Computed values

[r2SCAN+U shifted to the HSE06 gap] SrUMoO6 [C2/c]: calculated offset of the absorption onset above the band gap = 0.16 eV, photon energy hν at the 10 per micron onset of direct absorption = 2.68 eV, direct absorption coefficient at 589 nm = 2.4 per μm, limiting efficiency of a 0.5-micrometre-thick solar cell based on the direct absorption spectrum = 18.9 %
[HSE06 hybrid DFT] triclinic Te3SeO8 [P-1, triclinic]: calculated energy band gap = 4.0 eV
[r2SCAN meta-GGA] hexagonal Hf2Ir3Al [P63/mmc, hexagonal]: average Hf Bader charge = 1.73 e, average Ir Bader charge = -1.84 e, average Al Bader charge = 2.07 e
[r2SCAN meta-GGA] monoclinic Ca3Zr2TaN6 [C2/m, monoclinic]: width of the photon-energy range with hyperbolic dispersion = 0.00 eV, mean imaginary part of the interband dielectric function from 800 to 2500 nm = 0.62
[r2SCAN+rVV10] BaYAu2Sb2 [P-3m1]: atomic volume = 27 A^3/atom
[r2SCAN meta-GGA] Fe2Pd4Pt [Immm]: average QTAIM atomic volume of Fe = 10.7 Å³, average QTAIM atomic volume of Pd = 15.7 Å³, average QTAIM atomic volume of Pt = 18.1 Å³
[r2SCAN meta-GGA] tetragonal Ti2MnCoPt2Ga2 [P-4m2, tetragonal]: volume-specific absorption cross-section σ_abs/V of a small sphere in H₂O (400–700 nm) = 10 μm²/μm³, volume-specific absorption cross-section σ_abs/V of a small sphere in H₂O (700–1350 nm) = 4.3 μm²/μm³
[r2SCAN+rVV10] C6H14N4O2 [C2/c]: average C Bader charge = 0.81 e, average H Bader charge = 0.22 e, average O Bader charge = -1.30 e, average N Bader charge = -1.32 e
[r2SCAN with spin–orbit coupling] Cs2PCl7 [Fm-3m]: valence-band spin splitting Δv = 0.00 meV, coefficient α of the SOC-induced valence-band spin splitting = 0.00 eV Å, magnitude of the conduction-band spin splitting = 0.00 meV, linear spin-splitting coefficient of the conduction band = 0.00 eV Å
[r2SCAN meta-GGA] orthorhombic Sr3Pt2Sn2 [Pbcm, orthorhombic]: NN Pt–Sn separation = 2.74 Å, NN Sr–Pt separation = 3.10 Å, NN Sr–Sn separation = 3.26 Å
[r2SCAN+rVV10] orthorhombic gold diantimonide (AuSb2) [Pnnm, orthorhombic]: plasma frequency = 5.33 eV, √⟨v_F²⟩ = 8.15 ×10⁵ m/s, ρ0 × λ = 15.0 ×10⁻¹⁶ Ω m², minimum plasma frequency = 4.62 eV, largest principal value of ωp = 5.85 eV, figure of merit ρλ along the optimal transport axis = 12.6 ×10⁻¹⁶ Ω m²
[r2SCAN meta-GGA] orthorhombic K2SnO2 [P212121, orthorhombic]: b-axis hole effective mass = 2.0 m₀, hole eff. mass (a direction) = 2.4 m₀, hole effective mass along c = 2.4 m₀
[r2SCAN meta-GGA] Ni5Si2 [Cccm]: principal component of the electric field gradient at the silicon site = -2.07 ×10²¹ V/m², asymmetry parameter η of the Si EFG tensor = 0.06
[r2SCAN meta-GGA] orthorhombic TmAu [Cmcm, orthorhombic] (remark: metallic, and in good metals electrons carry most of the heat): Pugh's ductility index (B/G) = 5.93, longitudinal wave velocity = 2.98 km s⁻¹, transverse wave speed cT = 1.10 km s⁻¹, average sound velocity = 1.25 km s⁻¹, T_Debye = 132 K, minimal lattice thermal conductivity (k_min) = 0.36 W/(m·K)
[r2SCAN meta-GGA] hexagonal LaRh6Ge3As [P-6m2, hexagonal]: NN Rh–As separation = 2.47 Å, NN Rh–Ge separation = 2.49 Å, NN La–Ge separation = 3.15 Å
[r2SCAN meta-GGA] IrPdSi [Pnma]: elastic constant C44 = 40.5 GPa, elastic constant C55 = 61.7 GPa, elastic constant C66 = 80.5 GPa
[r2SCAN meta-GGA] triclinic Mn22GaC6 [P-1, triclinic]: maximum spin moment within an atomic sphere = 3.55 Bohr magnetons
[r2SCAN meta-GGA] hexagonal LaAgO2 [P63/mmc, hexagonal]: elastic constant C11 = 150 GPa, elastic constant C12 = 63.9 GPa, elastic constant C13 = 69.7 GPa, elastic constant C33 = 192 GPa, elastic constant C44 = 7.6 GPa
[r2SCAN meta-GGA] rhombohedral LaNiRu2Ga4 [R-3m, rhombohedral], 99Ru Mössbauer spectrum: isomer shift at Ru nuclei with respect to a metallic Ru absorber = -0.43 mm/s, Ru quadrupole coupling constant = 0.02 mm/s
[HSE06 hybrid DFT] perovskite lanthanum titanium oxynitride [Imma, orthorhombic]: calculated min. direct gap = 2.06 eV, calculated electronic band gap Eg with SOC included = 2.06 eV
[r2SCAN meta-GGA] cubic Pd6AuTe [Fm-3m, cubic]: average QTAIM atomic volume of Pd = 15.4 Å³, average QTAIM atomic volume of Au = 17.6 Å³, average QTAIM atomic volume of Te = 18.4 Å³
[r2SCAN meta-GGA] monoclinic K3Mg2PaO6 [C2/m, monoclinic]: electron mass 19° off the ab-plane normal = 12 m₀
[r2SCAN meta-GGA] monoclinic Ca2Zn3Al [Cm, monoclinic]: unscreened free-carrier plasma energy ħω_p = 4.20 eV, lowest of the three principal unscreened plasma energies = 3.24 eV, lowest bulk plasmon energy = 12.22 eV, −ε1/ε2 at 633 nm = 0.46, solar absorptance αs (opaque) = 34 %, visible light transmittance of a 10 nm film = 24 %
[r2SCAN+U] rhombohedral nickel dinitrate (Ni(NO3)2) [R-3, rhombohedral]: hull distance = 0.0 meV atom⁻¹, volumetric mass density = 3.08 g/cm^3